First-principles data

formula & symmetry & case & theory & remark & result & measured \\
\hline
N3 Ti2 Zr4 & No. 8 & same cell size and shape as Ti2Nb4N3 & DFT (LDA) & - & density of states within about 0.2 eV of the Fermi level 0.797 states/eV per atom & - \\
Ca3 Nb2 O8 & No. 12 & - & DFT-PBEsol & without LO-TO splitting & highest zone-center phonon frequency 827 cm-1 & - \\
B1 La1 N2 & No. 166 & (10-10) plane strained biaxially by -2.25%, remaining dimensions unchanged & vdW-DF-C09 & - & computed smallest direct gap 3.059 eV & - \\
ordered In0.8Ga0.2P & No. 82 & - & DFT-HSE06 & - & volume 25 Å³/atom & - \\
Ag2 Ge1 Mg1 S4 & No. 111 & - & DFT-PBEsol & - & shear modulus (Hill average) 17.97 GPa; Young's modulus (Hill average) 49.35 GPa; elastic constant C11 79.27 GPa; elastic constant C12 58.16 GPa; elastic constant C13 56.62 GPa & - \\
Al2 C1 O1 & No. 115 & - & DFT-r2SCAN & - & density 3.075 g/cm³; mean distance to the nearest neighbour 1.924 Å; lattice constant a 3.272 Å; lattice constant c 4.133 Å; shortest distance from Al to another atom 1.912 Å & Al2 C1 O1 (wurtzite, P63mc): density 3.09 g/cm³ (X-ray density) \\
Mg2 O1 Sc6 & No. 225 & - & DFT-r2SCAN & - & density of states within about 0.2 eV of the Fermi level 0.936 states/eV per atom & - \\
Ag3 Sb1 Te4 & No. 121 & - & DFT-r2SCAN & - & density of states within about 0.2 eV of the Fermi level 0.146 states/eV per atom & - \\
La1 Mo2 N1 Si2 & No. 139 & - & DFT (LDA) & - & computed band gap 0.0 eV & - \\
ordered BeTe0.75Se0.25 & No. 38 & ε_biax = +2% in the (010) plane & HISS & without LO-TO splitting & highest zone-center phonon frequency 527 cm-1 & - \\
Ir5 Pt3 & No. 123 & - & r2SCAN+rVV10 & - & density of states within about 0.2 eV of the Fermi level 1.198 states/eV per atom & - \\
SrInAlGe2 & P3m1 & - & MS0 & - & density of states within about 0.2 eV of the Fermi level 0.093 states/eV per atom & - \\